Simulation summary

| formula | case | method | remark | result |
|---|---|---|---|---|
| conversion of NH2OH and SiH(SiH3)3 to SiH(ONH2)(SiH3)2 and SiH4 in an aqueous medium | undissociated molecules at 1 mol/L in pure water, no explicit solvent | LC-ωPBE-D3(BJ)/SMD//B3LYP-D4 | checked against only a few measurements | change in Gibbs energy on reaction at 25 °C -37.6 kJ mol⁻¹ |
| aqueous reaction H3PO4 + Hf(OH)3(OAl(OH)2(H2O)) → P(O)(OH)2(OHf(OH)3) + Al(OH)3(H2O) | undissociated molecules at 1 mol/L in pure water, no explicit solvent | PBE0-D3(BJ)/SMD//B3LYP-D4 | checked against only a few measurements | change in Gibbs energy on reaction at 25 °C -10.7 kJ mol⁻¹ |
| conversion of NH3 and SiF2(OH)(OSiH3) to SiF2(OH)(NH2) and SiH3(OH) in an aqueous medium | undissociated molecules at 1 mol/L in pure water, no explicit solvent | PBE0-D3(BJ)/SMD//B3LYP-D4 | checked against only a few measurements | change in Gibbs energy on reaction at 25 °C 36.2 kJ mol⁻¹ |
| conversion of H2O and SiF3(OH) to HF and SiF2(OH)2 in an aqueous medium | undissociated molecules at 1 mol/L in pure water, no explicit solvent | ωB97M-V/SMD//B3LYP-D4 | checked against only a few measurements; the continuum hydrates HF too weakly | change in Gibbs energy on reaction at 25 °C 19.9 kJ mol⁻¹; electronic reaction energy ΔE 29.2 kJ mol⁻¹ |
| the aqueous reaction H15FSi10 (SMILES F[Si]12[SiH2][SiH]3[SiH2][SiH]([SiH2][SiH]([SiH2]3)[SiH2]1)[SiH2]2) + H2O → H17FOSi10 (SMILES O[Si]1(F)[SiH2][SiH]2[SiH2][SiH]([SiH3])[SiH2][SiH]([SiH2]2)[SiH2]1) | undissociated molecules at 1 mol/L in pure water, no explicit solvent | r2SCAN-D4/SMD//B3LYP-D4 | checked against only a few measurements | change in Gibbs energy on reaction at 25 °C -51.3 kJ mol⁻¹ |
| conversion of HF and GeH2(OH)(SiH3) to H2 and GeHF(OH)(SiH3) in an aqueous medium | undissociated molecules at 1 mol/L in pure water, no explicit solvent | LC-ωPBE-D3(BJ)/SMD//B3LYP-D4 | checked against only a few measurements; the continuum hydrates HF too weakly | change in Gibbs energy on reaction at 25 °C -46.9 kJ mol⁻¹ |
| conversion of H2O2 and SiH(GeH3)3 to H2O and Si(OH)(GeH3)3 in an aqueous medium | undissociated molecules at 1 mol/L in pure water, no explicit solvent | PBE0-D3(BJ)/SMD//B3LYP-D4 | checked against only a few measurements | change in Gibbs energy on reaction at 25 °C -390.2 kJ mol⁻¹ |
| the aqueous reaction H2O + SiH2(GeH3)2 → SiH2(OH)(GeH3) + GeH4 | undissociated molecules at 1 mol/L in pure water, no explicit solvent | LC-ωPBE-D3(BJ)/SMD//B3LYP-D4 | checked against only a few measurements | change in Gibbs energy on reaction at 25 °C -50.8 kJ mol⁻¹ |